Compound  Method  Result
WSe2, doped with 10^17.5 cm⁻³ As, grown at 1100 °C with anion share 0.12  Ours   (r2SCAN)  log10 of the holes per cm³ 17.32; acceptor level 0.0903 eV; log10 of the solubility per cm³ 20.21; supersaturation -0.993 eV
CdTe with P impurities at 10^17.75 cm⁻³, grown at 1000 °C under conditions corresponding to 0.2 on a scale from anion-poor (0) to anion-rich (1)  HSE (33% exact exchange) defect energies in mass action  log10 of the holes per cm³ 17.61; log10 of the compensating charge per cm³ 16.55; supersaturation -0.588 eV